Computed values

| crystal | space group | theory | result |
|---|---|---|---|
| monoclinic In12Mg2Sn5 | C2/m | r2SCAN | mean Bader effective charge Q_B of Mg 1.45 e; mean Bader effective charge Q_B of In -0.17 e; mean Bader effective charge Q_B of Sn -0.17 e |
| rhombohedral Cs12O7Pa | R-3 | r2SCAN+rVV10 | mean Bader effective charge Q_B of Cs 0.57 e; mean Bader effective charge Q_B of Pa 2.83 e; mean Bader effective charge Q_B of O -1.38 e |
| rhombohedral Nd2(C3H2O6)3·6H2O | R32 | r2SCAN+rVV10 | mean Bader effective charge Q_B of Nd 2.38 e; mean Bader effective charge Q_B of H 0.65 e; mean Bader effective charge Q_B of C 1.55 e; mean Bader effective charge Q_B of O -1.26 e |
| triclinic C7H8AgN3O4 | P-1 | r2SCAN+rVV10 | mean Bader effective charge Q_B of Ag 0.65 e; mean Bader effective charge Q_B of C 0.24 e; mean Bader effective charge Q_B of O -0.62 e; mean Bader effective charge Q_B of N -0.36 e; mean Bader effective charge Q_B of H 0.16 e |
| orthorhombic CuGa2Y | Cmcm | r2SCAN | mean Bader effective charge Q_B of Y 1.70 e; mean Bader effective charge Q_B of Cu -0.75 e; mean Bader effective charge Q_B of Ga -0.48 e |
| monoclinic Br8CrNa3Rb3 | C2/m | r2SCAN+U+rVV10 | mean Bader effective charge Q_B of Rb 0.83 e; mean Bader effective charge Q_B of Na 0.88 e; mean Bader effective charge Q_B of Cr 1.29 e; mean Bader effective charge Q_B of Br -0.80 e |
| orthorhombic platinum(IV) selenide (PtSe2) | Pnma | r2SCAN | mean Bader effective charge Q_B of Pt 0.16 e; mean Bader effective charge Q_B of Se -0.08 e |
| monoclinic CeLa2N3 | C2/c | r2SCAN | mean Bader effective charge Q_B of La 1.75 e; mean Bader effective charge Q_B of Ce 1.86 e; mean Bader effective charge Q_B of N -1.78 e |